First-principles data

HSE06 run on AgK2Rb3O2Te (P-4m2, No. 115) finished: ΔE_mix vs. P4/mmm Rb5AgO2Te and P4/mmm K5AgO2Te = 5.913 meV per atom